{"compound": "Ge3HfLa2Rh4", "space_group": "P-4m2, tetragonal", "system": "neutral Hf interstitial, 30-atom cell", "method": "HSEsol", "density of states within about 0.4 eV of the Fermi level [states/eV per atom]": 0.412}
{"compound": "MoSi2-type PdTi2", "system": "Ru dopant on a Ti site, 1 in 18", "method": "PET-MAD-S 1.6 (machine-learned potential)", "substitution energy [eV]": 0.02}